Computed values

Q: What does ωB97M-V/SMD//B3LYP-D4 with no outer waters give for aqueous-phase [Fe(C2H6O7P2)(H2O)4] (octahedral, quintet, ligand bound by 2 phosphoryl O, protonated at alcohol O and phosphoryl O ×2; ligand, in any protonation state: 1-hydroxyethane-1,1-diphosphonate)?
A: The HOMO energy is -8.407 eV, the LUMO energy (may be a diffuse state) is 0.544 eV, the continuum solvation energy is -220.2 kJ/mol and the dipole moment is 16.71 D.

Q: What does transition-state theory on r2SCAN+rVV10 give for the reaction Hf(NMe2)4 → C8H23HfN4* + H* (by C-H scission; Hf(NMe2)4 = tetrakis(dimethylamido)hafnium) at a full inhibitor layer of HCOOH (bound by HCOOH → CHO2* + ½ H2; 7.6 per nm²), less one molecule per cell, on clean ruthenium (0001) surface (1.57 nm² cell, gas at 10 Pa) (remark: not checked against measurements; assumes that the H is carried off; the inhibitors move aside, over an unknown barrier; with estimated vibrations)?
A: The log10 of the net rate per site in s⁻¹, ignoring competing reactions (150 °C) is 0.1, the log10 of the net rate per site in s⁻¹, ignoring competing reactions (250 °C) is -1.2 and the log10 of the net rate per site in s⁻¹, ignoring competing reactions (350 °C) is -2.1.

Q: What does RPBE ΔSCF on r2SCAN+rVV10 geometries give for a surface Si atom (bonded to 3 Ni, and to F and N of the adsorbate; 0.3 Å above the adsorbate-free surface's top heavy atom) beside reacted NF3 (split into N (on Ni and Si) and 3 × F (on Si)) on bare NiSi(010), in the setting Pnma, whose b is the shortest axis (coverage 0.89 per nm²) (remark: its lab check passed, but had no case like this; the thin slab distorts; the surface is metastable, as it has a lower form; other products may be lower)?
A: The core-level Si 2p3/2 binding energy (from the Fermi level, calibrated to one measured line) is 100.53 eV and the core-level Si 2p3/2 binding-energy shift (relative to the substrate's own line) is 0.85 eV.

Task: estimate the LAK result for W on Zr's site in a stack of orthorhombic Hf0.5Zr0.5O2 between W(001) electrodes with 6.0 more O per nm² (2.6 Å from the electrode's outer plane at interface 1, at a site bonded to 7 O, 7.5×10¹³ per cm²) (remark: one site in one model; far spins add noise; not checked against measurements).
Answer: formation energy at the electrode's Fermi level (against bcc W and hcp Zr) 5.28 eV

Task: estimate the r2SCAN+rVV10 result for the reaction O-H* + InMe3 → O-InMe2* + CH4 (InMe3 = trimethylindium) on amorphous SiO2 with 4.1×10¹⁴ OH/cm² (1.45 nm² cell) (remark: one patch of a glass that a learned potential made; the slab has a lower form).
Answer: Bader charge of the reacting H atom at the transition state 0.50 e, Bader charge of the reacting In atom at the transition state 1.34 e and Bader charge of the reacting C atom at the transition state -0.47 e

Task: estimate the PBEsol on HSE06 geometries result for V_Si in 3C-CSi (3C polytype, charge -1, spin 3/2, about Td symmetry, nucleus: Si with 4 C at 1.88 to 1.89 Å, 3.58 Å from the atom with the most spin, mean of 6 alike).
Answer: net spin on the atom (in its Voronoi cell) 0.001 electrons

Q: What does ωB97M-V/SMD//B3LYP-D4 with no outer waters give for the aqueous conversion of [RuO3(OH)(H2O)]⁻ (trigonal bipyramidal, triplet) to [RuO2(OH)3]⁻ (trigonal bipyramidal, triplet) (balanced by liquid water) (remark: not checked against measurements)?
A: The standard Gibbs energy change at 25 °C is 5.6 kJ/mol.

Q: What does TASK on r2SCAN geometries give for 4H-SiC:Ge (P63mc, 1.56% of Si sites, [Ge] = 7.6×10²⁰ cm⁻³) (periodic array of neutral dopants, site beside 4 C (hexagonal), at the undoped r2SCAN lattice, site symmetry 3m, no spin-orbit coupling) (remark: not checked against measurements; another form is close in energy, and other methods may prefer it)?
A: The band velocity relative to the undoped band's (corrected for the array's band folding, conduction band, at the level that one electron per dopant would reach) is 1, the spectral weight kept by the unfolded band (conduction band, at the level that one electron per dopant would reach) is 99 %, the share of the band on Ge (conduction band, at the level that one electron per dopant would reach) is 1.2 % and the share of the band on the replaced atom before doping (conduction band, at the level that one electron per dopant would reach) is 1.1 %.

Q: What does DFT-r2SCAN give for Sr/Sn co-substituted wurtzite GaN with cation-site fractions of 12.5% Sr and 12.5% Sn (stress-free, one quasi-random Ga36Sr6Sn6N48 cell, single domain) (remark: the same calculation in r2SCAN+rVV10 missed its lab check; the gap is narrow, which makes responses unsure)?
A: The piezoelectric constant d33 is 4.0 pm/V, the piezoelectric constant d31 is -2.0 pm/V, the piezoelectric constant d15 is -4.3 pm/V and the piezoelectric constant d33,f of a clamped film (along c) is 2.61 pm/V.

Task: estimate the B3LYP-D4/C-PCM with 12 explicit outer waters result for aqueous-phase [WO2(C2O4)(OH)(H2O)]− (octahedral, singlet, ligand bound by 2 carboxyl O; ligand, in any protonation state: oxalate) (remark: a structure keeps a stray imaginary mode).
Answer: mean bond length from W to the ligand's carboxyl O 2.103 Å, mean bond length from W to oxo 1.755 Å, mean bond length from W to hydroxide 1.885 Å, mean bond length from W to water 2.288 Å, number of hydrogen bonds donated to the outer waters 3 and number of hydrogen bonds accepted from the outer waters 7

Q: What does CCSD(T)//ωB97X-D3(BJ) give for the gas-phase electron-impact dissociative ionization NiCl2(OH2) + e⁻ → H2O⁺ + NiCl2 + 2e⁻ (remark: not checked against measurements)?
A: The thermochemical threshold energy at 0 K is 13.32 eV.

Task: estimate the r2SCAN+SOC + Boltzmann transport with a constant relaxation time result for AuPb3 (I-42m, #121) (r2SCAN structure) (remark: the same calculation in r2SCAN missed its lab check on Hall coefficients for a constant mean free path; a component's sign depends on the scattering that is assumed).
Answer: ordinary weak-field Hall coefficient at 295 K (negative if electron-like) (field along a) -2.01 ×10⁻¹⁰ m³/C, ordinary weak-field Hall coefficient at 295 K (negative if electron-like) (field along c) -2.75 ×10⁻¹⁰ m³/C and ordinary weak-field Hall coefficient at 295 K (negative if electron-like) (averaged over directions) -2.26 ×10⁻¹⁰ m³/C